Simulation summary

crystal & space group & method & bulk modulus [GPa] \\
\hline
tetragonal Ba$_{2}$AuGaO$_{4}$ & P4/mmm & SevenNet-0 (machine-learned potential) & 82 \\
orthorhombic Sn$_{3}$Se$_{2}$Te & Immm & WC & 52 \\
trigonal TiSiC$_{2}$ & P3m1 & DFT (PBEsol) & 180 \\
tetragonal TiNbRu$_{2}$ & P4/mmm & PET-OMat-S (machine-learned potential) & 217 \\